First-principles data

MoVS4 (molybdenum vanadium sulfide) [P-6m2, no. 187] was studied in r²SCAN, where its magnetization M equals 0.2 μ_B/atom.
the Mn-Fe-Co-Ni compound MnFeCo2Ni4 [Pmm2, no. 25] was studied in PBEsol, where its magnetization M equals 1.4 μ_B/atom.